Calculated properties

Within DD-PBE0 on HSE06 geometries, a Ca_Ga-Al_Ga pair in wurtzite gallium nitride (charge 0, spin 1/2, about C1 symmetry, nucleus: Ga with 4 N at 1.93 to 1.96 Å, 1.96 Å from the atom with the most spin) (remark: the isotropic part lacks core polarization) is found to have an isotropic hf interaction constant a of ⁶⁹Ga of -91.7 MHz and a Ga-69 dipolar hyperfine constant A_dip (A∥ = A_iso + 2A_dip) of 1.78 MHz.